Calculated properties

rev-vdW-DF2 gives (CH3)2NNH2 on Ir(111) at an initial Cp coverage of 1.9 nm⁻² (surface cell area 1.61 nm²) (remark: this method missed its lab check on clean surfaces; the layer has a lower arrangement that the search missed; the clean surface's cell may differ in width) an adsorption energy penalty vs. the clean surface (positive = weaker binding) of 0.50 eV. DD-PBE0 on HSE06 geometries predicts that the N_O–Si_Hf complex in ferroelectric orthorhombic hafnium dioxide (S = 1/2 center of charge 0 and roughly C1 symmetry, on the O site coordinated by 3 Hf at 2.10 Å on average) (remark: this charge is never the stable one; the electron may be partly the host's own) has a total hafnium spin population of -0.01 electrons, a total nitrogen spin population of 0.84 electrons, a total oxygen spin population of 0.18 electrons and a total silicon spin population of -0.01 electrons. r²SCAN predicts that an In atom (bonded to 5 O; to 6 O without the defect; 2.59 Å from the defect) at an O vacancy holding one H (charge +1; as H on metal; the missing O was bonded to 3 In and 1 Zn; nearest metals In at 2.0 Å, In at 2.1 Å, Zn at 2.5 Å, In at 2.6 Å and Zn at 3.2 Å) in amorphous In-Ga-Zn oxide (In:Ga:Zn = 2:1:3) (remark: such values missed their lab check, which had only other elements; a learned potential made the glass) has a ¹¹⁵In NQCC (C_Q) of -266 MHz and an EFG asymmetry parameter η of 0.21. rev-vdW-DF2//r2SCAN+rVV10 predicts that the reaction O(surface) + Cl2(g) → 2 Cl(surface) + 1/2 O2(g) on initially clean rutile GeO2(110) with 3.7 O atoms per nm² each replaced by 2 Cl atoms (1.07 nm² surface cell) (remark: not checked against measurements; sensitive to the slab's thickness) has an average reaction energy from zero to this coverage of 0.05 eV.